Calculated properties

marcasite-type RuSb2 (Pnnm)
functional: DFT-r2SCAN
1D u_rms(Ru) at 298 K: 0.058 Å
1D u_rms(Sb) at 298 K: 0.065 Å

zinc gallium aluminum selenide (ZnGaAlSe4) (I-4, tetragonal)
functional: DFT-r2SCAN
1D u_rms(Zn) at 298 K: 0.112 Å
1D u_rms(Ga) at 298 K: 0.098 Å
1D u_rms(Al) at 298 K: 0.099 Å
1D u_rms(Se) at 298 K: 0.098 Å